Computed values

According to r2SCAN with HSE06 band edges, CdZnTe<sub>2</sub>(110) with a Ho overlayer (remark: this method failed a lab check: a barrier's change between two contacts on one III–V crystal; this method failed a lab check: a barrier's change between two nitrides or other such compounds on Si or Ge; 4f levels left out) has an electron injection barrier of 0.0128 eV and a hole injection barrier of 1.46 eV.
According to r2SCAN+rVV10 with HSE06 band edges, Ir<sub>4</sub>Si<sub>5</sub>(001) on top of LaSb<sub>5</sub>O<sub>12</sub>(10-11) (remark: this method failed a lab check: a barrier's change between two metals on one substrate) has an electron injection barrier of 0.908 eV and a hole injection barrier of 3.80 eV.
At the r2SCAN with HSE06 band edges level, CoSi2 on InAlP2(001) (remark: this method failed a lab check: a barrier's change between two contacts on one III–V crystal; this method failed a lab check: a barrier's change between two nitrides or other such compounds on Si or Ge) shows an electron injection barrier of 1.19 eV and a hole injection barrier of 1.04 eV.
At the r2SCAN+rVV10 with HSE06 band edges level, P63/mmc Ru(10-10) on P213 FeSi(100) (remark: this method failed a lab check: a barrier's change between two metals on one substrate) shows an electron injection barrier of 0.797 eV and a hole injection barrier of 0.658 eV.
At the r2SCAN+rVV10 with HSE06 band edges level, Ag(100) on top of CuSbS<sub>2</sub>(001) (remark: this method failed a lab check: a barrier's change between two metals on one substrate) shows an electron injection barrier of 0.778 eV and a hole injection barrier of 0.862 eV.
At the r2SCAN+rVV10 with HSE06 band edges level, RuO<sub>2</sub>(101) on top of monoclinic Al<sub>2</sub>O<sub>3</sub>(100) (remark: this method failed a lab check: a barrier's change between two metals on one substrate) shows an electron injection barrier of 3.88 eV and a hole injection barrier of 2.76 eV.
At the r2SCAN+rVV10 with HSE06 band edges level, Au(100) on top of ScN(100) (remark: this method failed a lab check: a barrier's change between two metals on one substrate) shows an electron injection barrier of 0.295 eV and a hole injection barrier of 0.628 eV.
At the r2SCAN+rVV10 with HSE06 band edges level, a MoSi<sub>2</sub>(110) contact to 1L MoSSe (Se side down) (remark: this method failed a lab check: a barrier's change between two contacts, against spectra) shows an electron injection barrier of 0.655 eV and a hole injection barrier of 1.29 eV.
At the r2SCAN+rVV10 with HSE06 band edges level, Fm-3m Pt(111) on R-3c LaAlO3(0001) (remark: this method failed a lab check: a barrier's change between two metals on one substrate) shows an electron injection barrier of 2.34 eV and a hole injection barrier of 2.90 eV.
At the r2SCAN+rVV10 with HSE06 band edges level, Au(111) on top of BaB<sub>2</sub>Se<sub>6</sub>(001) (remark: this method failed a lab check: a barrier's change between two metals on one substrate) shows an electron injection barrier of 1.20 eV and a hole injection barrier of 1.39 eV.
At the r2SCAN+rVV10 with HSE06 band edges level, TiGa<sub>3</sub>(001) on top of K<sub>2</sub>S(111) (remark: this method failed a lab check: a barrier's change between two metals on one substrate) shows an electron injection barrier of 1.46 eV and a hole injection barrier of 1.90 eV.
At the r2SCAN+rVV10 with HSE06 band edges level, YAg(100) on top of RuS<sub>2</sub>(100) (remark: this method failed a lab check: a barrier's change between two metals on one substrate) shows an electron injection barrier of 0.207 eV and a hole injection barrier of 1.54 eV.
According to r2SCAN with HSE06 band edges, CoSi2 on BeTe(110) (remark: this method failed a lab check: a barrier's change between two contacts on one III–V crystal; this method failed a lab check: a barrier's change between two nitrides or other such compounds on Si or Ge) has an electron injection barrier of 1.74 eV and a hole injection barrier of 0.665 eV.
According to r2SCAN+rVV10 with HSE06 band edges, a Ti<sub>2</sub>CCl<sub>2</sub> contact to 1L GeS (remark: this method failed a lab check: a barrier's change between two contacts, against spectra) has an electron injection barrier of 1.56 eV and a hole injection barrier of 0.839 eV.
At the r2SCAN+rVV10 with HSE06 band edges level, Fm-3m Cu(110) on Pnma GdScO3(100) (remark: this method failed a lab check: a barrier's change between two metals on one substrate; 4f levels left out) shows an electron injection barrier of 2.71 eV and a hole injection barrier of 3.57 eV.
At the r2SCAN+rVV10 with HSE06 band edges level, CaAg(010) on top of CdAs<sub>2</sub>(100), fit 2 (remark: this method failed a lab check: a barrier's change between two metals on one substrate) shows an electron injection barrier of 0.187 eV and a hole injection barrier of 0.722 eV.
According to r2SCAN+rVV10 with HSE06 band edges, PtCoO<sub>2</sub>(01-12) on top of AlInP<sub>2</sub>(100) [zincblende (110)] (remark: this method failed a lab check: a barrier's change between two metals on one substrate) has an electron injection barrier of 1.05 eV and a hole injection barrier of 1.14 eV.
At the r2SCAN+rVV10 with HSE06 band edges level, the Rh(001)/thortveitite-structured Sc<sub>2</sub>Si<sub>2</sub>O<sub>7</sub>(111) interface shows an electron injection barrier of 2.68 eV.
At the r2SCAN+rVV10 with HSE06 band edges level, P63/mmc Re(10-11) on P4/mmm Ca3BN3(110) (remark: this method failed a lab check: a barrier's change between two metals on one substrate) shows an electron injection barrier of 0.0237 eV and a hole injection barrier of 1.27 eV.
According to r2SCAN+rVV10 with HSE06 band edges, Fm-3m Co2MnAl(100) on F-43m ZnTe(100) (remark: this method failed a lab check: a barrier's change between two metals on one substrate) has an electron injection barrier of 1.56 eV and a hole injection barrier of 0.477 eV.
According to r2SCAN+rVV10 with HSE06 band edges, Co<sub>2</sub>MnSi(110) on top of SnO(001) (remark: this method failed a lab check: a barrier's change between two metals on one substrate) has an electron injection barrier of -0.203 eV and a hole injection barrier of 0.445 eV.
At the r2SCAN+rVV10 with HSE06 band edges level, a NbSe<sub>2</sub> contact to 1L GeS (remark: this method failed a lab check: a barrier's change between two contacts, against spectra) shows an electron injection barrier of 2.13 eV and a hole injection barrier of 0.265 eV.
At the r2SCAN+rVV10 with HSE06 band edges level, a Ni(111) contact to 1L PtTe<sub>2</sub> (remark: this method failed a lab check: a barrier's change between two contacts, against spectra) shows an electron injection barrier of 0.977 eV and a hole injection barrier of -0.326 eV.
According to r2SCAN with HSE06 band edges, Ni2Ge on GaAs(001) (remark: this method failed a lab check: a barrier's change between two contacts on one III–V crystal; this method failed a lab check: a barrier's change between two nitrides or other such compounds on Si or Ge) has an electron injection barrier of 0.612 eV and a hole injection barrier of 0.614 eV.